Simulation summary

tetragonal FeNi₅Ga₂(100) (space group I4/mmm), 5.5 Å thick film by HSE (remark: doubtful: it includes the strain energy of another functional's geometry) → surface energy σ 1.60 J/m^2
monoclinic Ti₂CuAl(001) (space group P2₁/m), 7.5 Å thick film by EAM (force field) → surface energy σ 1.62 J/m^2
CdGa2SnO6 (space group C2/c), (001) surface, 11.1 Å film by r²SCAN → surface energy σ 1.19 J/m^2
tetragonal Mg₃Sc₄Hf(110) (space group P4/mmm), 4.5 Å thick film by PET-MAD-S 1.6 (machine-learned potential) → surface energy σ 1.11 J/m^2
rhombohedral LiSn₃BiTe₅(11-20) (space group R3m), 6.6 Å thick film by N12 (remark: doubtful: it includes the strain energy of another functional's geometry) → surface energy σ 0.30 J/m^2
MoNi5 (space group Cmmm), (100) surface, 5.3 Å film by PET-OMat-S (machine-learned potential) → surface energy σ 2.55 J/m^2
NaICl2 (space group P63/mmc), (10-10) surface, 3.8 Å film by LDA (remark: doubtful: it includes the strain energy of another functional's geometry) → surface energy σ 0.19 J/m^2
monoclinic AgZn₄(001) (space group C2/m), 11.0 Å thick film by PET-MAD-S 1.6 (machine-learned potential) → surface energy σ 0.95 J/m^2
rhombohedral SrAu₃(10-10) (space group R-3m), 12.1 Å thick film by HSE (remark: doubtful: it includes the strain energy of another functional's geometry) → surface energy σ 0.74 J/m^2
monoclinic Cu₂InGaSe₂Te₂(100) (space group C2), 5.9 Å thick film by PET-OMAD-S (machine-learned potential) → surface energy σ 0.47 J/m^2
NiAs-type cobaltous sulfide(10-10), 8.6 Å thick film by rev-vdW-DF2 (remark: doubtful: it includes the strain energy of another functional's geometry) → surface energy σ 0.83 J/m^2
monoclinic cobalt digermanide (CoGe₂) (space group C2/m), (100) surface, 14.4 Å thick film by PET-OMat-S (machine-learned potential) → surface energy σ 1.00 J/m^2